Calculated properties

With r2SCAN, we obtain for Cl at the coincidence interface of Ru(0001) with O-terminated α-quartz SiO2(0001) (one solute atom per 0.82 nm², matched at 13:4 surface cells, rotated by 13.9°, SiO2 strained by -0.9% and -0.9%) (remark: not checked against measurements; an idealized interface, with no sites tried inside the SiO2; a lower, rearranged form isn't counted; may depend strongly on the coverage) a minimum segregation energy over all sites, relative to a substitutional site in bulk Ru (negative if bound) of -3.69 eV.
Calculations on hcp Ru Σ7 (0001) twist grain boundary containing S (on the Ru site under the strongest compression, 1 solute/1.33 nm²) with r2SCAN (remark: this method missed its lab check) yield a solute binding energy relative to a substitutional site in bulk Ru, negative if bound of -0.37 eV.